calcium indium fluoride CaInF5 (Immm); r²SCAN; absolute value of eQV_zz/h at the indium nucleus 78.1 MHz; highest-frequency In NQR line 12.9 MHz
Ca2NiTaO6 (P21/m); r²SCAN+U; absolute value of eQV_zz/h at the tantalum nucleus 730 MHz; highest-frequency Ta NQR line 151 MHz
ScMgZn6 (Amm2); r²SCAN; absolute value of eQV_zz/h at the magnesium nucleus 3.57 MHz; highest-frequency Mg NQR line 1.02 MHz
Ba2Ru3O9 (I23); r²SCAN; absolute value of eQV_zz/h at the ruthenium nucleus 42.3 MHz; highest-frequency Ru NQR line 12.2 MHz
scandium hafnium indium nitride ScHf2InN (P4/mmm); r²SCAN; absolute value of eQV_zz/h at the hafnium nucleus 3484 MHz; highest-frequency Hf NQR line 737 MHz; principal component of the electric field gradient at the indium site -0.17 ×10²¹ V/m²; asymmetry parameter η of the In EFG tensor 0.00; absolute value of eQV_zz/h at the indium nucleus 3.21 MHz; highest-frequency In NQR line 0.535 MHz
aluminum germanide AlGe (Cmc2_1); r²SCAN; absolute value of eQV_zz/h at the germanium nucleus 82.9 MHz; highest-frequency Ge NQR line 13.6 MHz
EuPdIn4 intermetallic (Cmcm); r²SCAN; absolute value of eQV_zz/h at the palladium nucleus 28.1 MHz; highest-frequency Pd NQR line 8.35 MHz
La2CoNi intermetallic (Amm2); r²SCAN; absolute value of eQV_zz/h at the nickel nucleus 12.8 MHz; highest-frequency Ni NQR line 7.30 MHz